First-principles data

When MnSnI4 (space group C2/m) is calculated with r²SCAN+rVV10, the formation energy per atom is -0.65 eV atom⁻¹.
When tetragonal Cu5Au7 (space group P4/mmm) is calculated with r2SCAN, the formation energy per atom is -0.05 eV atom⁻¹.
We ran r2SCAN on tetragonal WNi8 (space group I4/mmm) and found that its formation energy per atom is -0.01 eV atom⁻¹.
We ran r2SCAN on shortite Na2Ca2(CO3)3 and found that its formation energy per atom is -2.24 eV atom⁻¹.
When rhombohedral Mg24Zn7NiTe32 (space group R3m) is calculated with r²SCAN+rVV10, the formation energy per atom is -0.87 eV atom⁻¹.
We ran r2SCAN on tetragonal Ba8Ta7ReO16N8 (space group P4mm) and found that its formation energy per atom is -2.50 eV atom⁻¹.
When orthorhombic NdTa2N4 (space group Pnma) is calculated with r2SCAN, the formation energy per atom is -1.42 eV atom⁻¹.
We ran HSE06 on tetragonal La2Pd2O5 (space group P4_2/m) and found that its formation energy per atom is -2.28 eV atom⁻¹.
We ran r²SCAN+rVV10 on orthorhombic KSc4Te6 (space group Cmcm) and found that its formation energy per atom is -1.39 eV atom⁻¹.
When CaTi(BO3)2 (space group R-3) is calculated with r2SCAN, the formation energy per atom is -3.05 eV atom⁻¹.
When rhombohedral ScNbN2 (space group R-3m) is calculated with r2SCAN, the formation energy per atom is -1.74 eV atom⁻¹.
We ran r2SCAN on MnPd7Ge2 (space group I4/mmm) and found that its formation energy per atom is -0.46 eV atom⁻¹.
We ran PBEsol on half-Heusler MgCuBi (space group F-43m) and found that its formation energy per atom is -0.13 eV atom⁻¹.
We ran r²SCAN+rVV10 on rhombohedral Y4N3 (space group R-3m) and found that its formation energy per atom is -1.72 eV atom⁻¹.
When V54O (space group P4/mmm) (no spin) is calculated with r2SCAN, the formation energy per atom is -0.09 eV atom⁻¹.
We ran r2SCAN on double perovskite Ba2ZnUO6 and found that its formation energy per atom is -3.02 eV atom⁻¹.
When Ag6SiO4(SO4) (space group I41/amd) is calculated with r2SCAN, the formation energy per atom is -1.08 eV atom⁻¹.
When hexagonal Hf2In2AlC4 (space group P6_3/mmc) is calculated with r2SCAN, the formation energy per atom is -0.06 eV atom⁻¹.
We ran r2SCAN on tetragonal PrCoSi (space group P4/nmm) and found that its formation energy per atom is -0.63 eV atom⁻¹.
We ran r2SCAN on orthorhombic Nd6P4Te (space group Cmcm) and found that its formation energy per atom is -1.65 eV atom⁻¹.
When tetragonal LiIn2PSe2 (space group I-4m2) is calculated with HSE06, the formation energy per atom is -0.78 eV atom⁻¹.
We ran r²SCAN+rVV10 on orthorhombic Pr2CoSn4 (space group Amm2) and found that its formation energy per atom is -0.62 eV atom⁻¹.
We ran r²SCAN+U+rVV10 on tetragonal ZrMoO4 (space group I4_1/amd) and found that its formation energy per atom is -2.92 eV atom⁻¹.
We ran r²SCAN+rVV10 on Bi3B5O12 (space group Pnma) and found that its formation energy per atom is -2.19 eV atom⁻¹.